Simulation summary

| Crystal | Symmetry | Case | Theory | Remark | Result |
|---|---|---|---|---|---|
| Ag₄GaSn | C2/m | neutral native silver interstitial, 24 atoms per supercell | BEEF-vdW | - | D(E) averaged from about 0.4 eV below to about 0.4 eV above EF 0.282 states/eV per atom |
| ZrCoCu₂ | I4/mmm | - | MS0 | doubtful: it includes the strain energy of another functional's geometry | ΔHf -0.15 eV per atom |
| AgAlSiTe4 | I-4 | - | r²SCAN+D3(BJ)-ATM | - | calculated widest band gap in the vicinity of the Fermi level 1.433 eV; calculated energy gap between occupied and unoccupied states 1.433 eV |
| Sr₃VN₃ | Cmcm | neutral nitrogen vacancy (site 1 of 2), 28-atom cell, μi = μi(pure element) | HSE | - | ΔEf 3.63 eV |
| Pt₃Au | Pmmm | (110) surface plane, t_film = 9.1 Å | GGA-PBEsol | - | D(E) averaged from about 0.2 eV below to about 0.2 eV above EF 1.539 states/eV per atom |
| WPd₆Zn | P4/mmm | neutral zinc vacancy, 32-atom cell, μi = μi(pure element) | r²SCAN+D3(BJ)-ATM | - | ΔEf 2.23 eV |
| IrRhNi₂Al₄ | R3̄m | (112̄0) surface plane, t_film = 10.4 Å | DFT-LDA | - | work function Φ 5.10 eV |
| Ta₄MoS₃Se₇ | Cm | arsenic atom occupying a sulfur lattice site (site 3 of 3), substituted fraction x = 1/9 | rVV10 | - | D(E) averaged from about 0.4 eV below to about 0.4 eV above EF 0.572 states/eV per atom |
| Rb₃OI | P6₃/mmc | neutral oxygen vacancy, 30 atoms per supercell | HSE | doubtful | calculated widest band gap in the vicinity of the Fermi level 1.591 eV; calculated energy gap between occupied and unoccupied states 0.000 eV; total spin magnetic moment of the cell 0.001 Bohr magnetons |
| Sr₈Te₃Se₃ | C2/m | - | r²SCAN | - | D(E) averaged from about 0.4 eV below to about 0.4 eV above EF 0.235 states/eV per atom; Sr₄Te₃–Sr₄Se₃ mixing energy (R3̄m endmembers as reference) 23.20 meV per atom |
| RbLiSnBrCl₅ | P1 | - | SCAN | doubtful: it includes the strain energy of another functional's geometry | ΔHf -1.58 eV per atom |
| Ti3Ni5 | Amm2 | - | DFT-LDA | - | D(E) averaged from about 0.4 eV below to about 0.4 eV above EF 0.901 states/eV per atom |
| Mo₂V₂S₇Se | P1 | antimony atom occupying a sulfur lattice site (site 1 of 7), substituted fraction x = 1/14 | r²SCAN+D3(BJ) | - | unit-cell parameter a 3.168 Å; unit-cell parameter b 5.507 Å; unit-cell parameter c 12.67 Å; mean distance between the dopant and its 3 nearest neighbours 2.809 Å; ΔV_atom/V_atom 0.875 % |
| scheelite-type EuMoO₄ | - | (001) surface plane, t_film = 8.6 Å | r²SCAN | - | largest on-site spin moment 6.692 Bohr magnetons |
| AgCu2 | I4/mmm | (110) surface, 9.6 Å film | rev-vdW-DF2 | - | D(E) averaged from about 0.2 eV below to about 0.2 eV above EF 0.251 states/eV per atom |
| VCr4Al | P4/mmm | (101) surface, 10.9 Å film | GGA-PBEsol | - | net spin moment 0.05 Bohr magnetons per atom |
| Sc2Ag2Al | Cmmm | - | OFR2 | - | D(E) averaged from about 0.2 eV below to about 0.2 eV above EF 0.804 states/eV per atom |
| LiNbOsSn | F-43m | (110) surface, 8.9 Å film | r²SCAN | - | surface energy 2.07 J m-2 |
| MgLa₂HfO₆ | - | (112̄0)-oriented film, approx. thickness 11 Å, S instead of the outermost O | SG4 | - | IP 6.84 eV |
| TiRu₃P₂ | Pmc2₁ | (110) surface plane, t_film = 9.8 Å | GGA-PBEsol | - | D(E) averaged from about 0.2 eV below to about 0.2 eV above EF 0.600 states/eV per atom |
| CaMnReO₈ | Cm | - | rVV10 | - | CaMn₂O₈–CaRe₂O₈ mixing energy (P3̄m1 endmembers as reference) -1.726 meV per atom |
| BaYMn₄P₄ | P4/mmm | neutral phosphorus vacancy (4-fold site), 40 atoms per supercell | r²SCAN | - | average outward relaxation of the first-neighbor shell around the defect 0.002 Å; largest atomic shift in the host crystal 0.066 Å |
| Ca₂CuZn₄Ge₃ | C222 | silicon atom occupying a germanium lattice site (4-fold site), substituted fraction x = 1/9 | HSE | - | ΔE_sub 0.21 eV |
| hexagonal BaTiO₃ | P6₃/mmc | arsenic atom occupying an oxygen lattice site (site 1 of 2), substituted fraction x = 1/18 | N12-SX | - | calculated energy gap between occupied and unoccupied states 0.000 eV |